{"formula": "Cu self-diffusion in bulk fcc Cu", "xc": "RPBE", "remark": "the same calculation in r2SCAN missed its lab check", "E_f(V_Cu) [eV]": 1.01, "formation energy of the Cu self-interstitial atom (SIA) [eV]": 3.05}